DFT results

- wurtzite GaN, gold in an interstitial position, charge +2, spin 1/2, about Cs symmetry, nucleus: Ga with 4 N at 1.95 to 1.98 Å, 2.75 Å from the atom with the most spin: DD-PBE0 on HSE06 geometries (remark: the sign means little, as η is near 1) ⁶⁹Ga quadrupole coupling constant 8.90 MHz